Task: estimate the DFT-LDA result for AuPd2 (space group P-3m1).
Answer: electronic density of states near the Fermi level (within about 0.4 eV) 1.049 states/eV per atom